Calculated properties

At the r2SCAN + T-matrix level, a substitutional Ta impurity at the C site in 3C-silicon carbide [F-43m, no. 216] (q = +3, Ta displaced from the lattice site on relaxation, similar to a vacancy–interstitial complex) (remark: not checked against measurements; the defect's scattering is probably a little low; a charged defect's resonance can depend on the cell's size) shows a lowest resonant phonon-scattering frequency (sharp or broad, from the scattering phase shifts) of 3.4 THz.